Computed values

LuBi$_2$O$_4$Cl (space group P4/mmm, tetragonal) was studied in PBEsol+D3, where its computed smallest direct gap equals 1.622 eV.

Within DFT (PBEsol), Ag$_2$NiCu (space group P4/mmm, tetragonal) is found to have a bulk modulus of 150 GPa.

CsNdO$_2$ (space group R-3m, rhombohedral) was studied in DFT (PBEsol), where its lowest optical phonon at the zone centre (negative if imaginary) equals 47.32 cm⁻¹.

Sn$_2$Ge$_3$SeTe$_4$ (space group Imm2, orthorhombic) was studied in PET-OMat-S (machine-learned potential), where its volume equals 29.5 Å³/atom.

Sn$_5$S$_4$Te (space group R-3m, rhombohedral) was studied in DFT (PBEsol), where its shear modulus (Hill average) equals 32.24 GPa, its Young's modulus (Hill average) equals 81.57 GPa, its elastic constant C11 equals 100.1 GPa, its elastic constant C12 equals 31.34 GPa, its elastic constant C13 equals 44.67 GPa and its elastic constant C33 equals 79.28 GPa.

1T-PdSe2 (space group P-3m1) (at 4 GPa) was studied in r2SCAN+D3(BJ), where its change in volume equals -5.201 %.

WTiMo₂C₄ (tungsten titanium molybdenum carbide) (space group Pmm2) was studied in DFT (PBEsol), where its volume equals 10.3 Å³/atom.

Within DFT (PBEsol), Co$_4$Sb$_4$TeSe$_3$ (space group R3, rhombohedral) is found to have a hole mass (harmonic mean over directions) of 0.376 m_e, a shear modulus (Hill average) of 81.70 GPa, a Young's modulus (Hill average) of 199.8 GPa, an elastic constant C11 of 227.9 GPa, an elastic constant C12 of 65.83 GPa and an elastic constant C13 of 71.83 GPa.

RbLi₂PBr₆ (space group R-3) was studied in r2SCAN meta-GGA, where its computed band gap equals 3.12 eV.

Cd$_2$SPo (space group I-42d, tetragonal) was studied in DFT (PBEsol), where its bulk modulus equals 47 GPa.

Within DFT-LDA, InGa$_2$Al$_3$Sb$_6$ (space group Pmm2, orthorhombic) is found to have a computed band gap of 0.50 eV.

Within LAK, Pt$_2$Pd$_3$ (space group I4/mmm, tetragonal) is found to have a density of states within about 0.2 eV of the Fermi level of 1.793 states/eV per atom.

Within r2SCAN+SOC, Rh$_2$CdIn (space group P4/mmm, tetragonal) is found to have a volume of 16.3 Å³/atom.

SiWO$_5$ (space group C2/c, monoclinic) was studied in r2SCAN+D3(BJ), where its formation energy equals -2.56 eV/atom.

Within DFT (PBEsol), CoAu$_2$CuSn$_2$ (space group Immm, orthorhombic) (+1.5% axial strain in the [100] direction) (remark: not the ground state; without LO-TO splitting) is found to have a highest zone-center phonon of 197 cm-1.

Within DFT (PBEsol), VSn$_3$ (space group I4/mmm, tetragonal) is found to have a lowest optical phonon at the zone centre (negative if imaginary) of 50.67 cm⁻¹.

Fe$_2$RuCd$_3$ (space group P4/mmm, tetragonal) was studied in HSEsol (remark: doubtful: the cell isn't fully relaxed), where its magnetic moment equals 1.15 μB/atom.

Within DFT (PBEsol), La$_5$YO$_9$ (space group P3m1, trigonal) is found to have a volume of 15.5 Å³/atom.

CaYPd$_6$Au$_4$ (space group Immm, orthorhombic) was studied in MS-PBEl, where its formation energy equals -0.53 eV/atom.

CsRbZn$_2$P$_2$ (space group P-3m1, trigonal) was studied in HSE06 hybrid DFT, where its computed band gap equals 1.27 eV.

Ti$_4$FeZn (space group P4/mmm, tetragonal) was studied in MS-PBEl, where its density of states within about 0.4 eV of the Fermi level equals 0.740 states/eV per atom.

Within r2SCAN meta-GGA, NiW$_3$B$_4$ (space group Cm, monoclinic) is found to have a density of states within about 0.4 eV of the Fermi level of 0.346 states/eV per atom and a highest zone-centre vibration of the computed cell of 758.2 cm⁻¹.

Within HSE06 hybrid DFT, delafossite CuAlO2 (space group R-3m) (+2% uniaxial strain along [0001]) is found to have a computed smallest direct gap of 4.012 eV.

Within PBE0, germanium disulphide (space group Fdd2, orthorhombic) (+3% shear deformation between [001] and [010]) is found to have a computed smallest direct gap of 4.395 eV.